Within r2SCAN meta-GGA, the thallium palladium mercury iodide Tl2PdHgI6 in C2/m, #12 is found to have a conduction-band effective mass of 1.13 m₀.
Within r2SCAN meta-GGA, CsRbHgGeSe4 in I-4, #82 is found to have a conduction-band effective mass of 0.36 m₀.
the cadmium indium aluminum telluride CdInAlTe4 in I-4, #82 was studied in HLE17, where its conduction-band effective mass equals 0.20 m₀.
Within r2SCAN+D3(BJ)-ATM, the potassium lutetium bismuth oxide K3LuBi2O8 in P-3m1, #164 is found to have a conduction-band effective mass of 0.42 m₀.
intermetallic TiZnRhGa in I-4m2, #119 was studied in HSE06 hybrid DFT (remark: doubtful: the gap is so narrow that the bands may be inverted), where its conduction-band effective mass equals 0.97 m₀.
the lanthanum scandium tantalum oxide LaScTa2O8 in C2, #5 was studied in DFT-LDA, where its conduction-band effective mass equals 1.34 m₀.
Within r2SCAN meta-GGA, Cs2Pb2I5Br in Amm2 is found to have a conduction-band effective mass of 0.20 m₀.
Within r2SCAN meta-GGA, the barium magnesium phosphide Ba2MgP2 in Cmc2_1, #36 is found to have a conduction-band effective mass of 0.47 m₀.
Within DFT (PBEsol), SrAlGaTe4 in I222 is found to have a conduction-band effective mass of 0.23 m₀.
MgPb3Ga4O10 in P1 was studied in DFT (PBEsol) (remark: doubtful), where its conduction-band effective mass equals 0.96 m₀.
Within DFT (PBEsol), Cs2Na2ZrS3Se in P1, #1 is found to have a conduction-band effective mass of 0.56 m₀.
Within r2SCAN+D3(BJ)-ATM, YSbV2O8 in I-4m2, #119 is found to have a conduction-band effective mass of 1.54 m₀.
Cs2H2FI3 in Fmm2, #42 was studied in r2SCAN meta-GGA, where its conduction-band effective mass equals 0.40 m₀.
Li2SiF6 in P-31m, #162 was studied in mBEEF, where its conduction-band effective mass equals 0.76 m₀.
Within r2SCAN meta-GGA, MgZnCdSnSe4 in I-4, #82 is found to have a conduction-band effective mass of 0.52 m₀.
Within TASK, the cesium silver iodide Cs3Ag2I in P4/mmm, #123 is found to have a conduction-band effective mass of 0.47 m₀.